Computed values

## Ti2SiGe3 in C222
PBEsol+DMFT results
largest local d moment surviving at long times in the paramagnet: 0.094 Bohr magnetons
highest instantaneous on-site magnetic moment of the d electrons: 1.639 Bohr magnetons

## ZrFeCo4 in F-43m
PBEsol+DMFT results
largest local d moment surviving at long times in the paramagnet: 2.629 Bohr magnetons
highest instantaneous on-site magnetic moment of the d electrons: 2.814 Bohr magnetons

## monoclinic Mn2TiS4(010) surface in No. 8, film 6.4 angstroms in thickness
PBEsol+DMFT results
largest local d moment surviving at long times in the paramagnet: 3.679 Bohr magnetons
highest instantaneous on-site magnetic moment of the d electrons: 3.831 Bohr magnetons

## monoclinic Mn3TeO8 in No. 12, N_O (site 1 of 3), dopant: N, 6.25%
PBEsol+DMFT results
remark: not the ground state
largest local d moment surviving at long times in the paramagnet: 3.836 Bohr magnetons
highest instantaneous on-site magnetic moment of the d electrons: 3.928 Bohr magnetons